formula	space group	method	result
trigonal Li2PaF6	P-31m	r²SCAN	net spin moment 0.11 μB/atom
tetragonal Ag2GeP2	I-42d	r²SCAN	interband absorption edge 1.53 eV; fraction of incident sunlight absorbed by an opaque specimen 59 %; daylight transmission at 10 nm thickness 26 %; hyperbolic bandwidth 0.00 eV; avg. Im ε_inter for λ from 800 to 2500 nm 0.58